At the r²SCAN+U level, betaI-CoLi2SiO4 shows a computed E_gap of 4.04 eV.

At the r2SCAN level, Hf2Y2O5S2 (space group No. 139) shows a computed E_gap of 2.98 eV.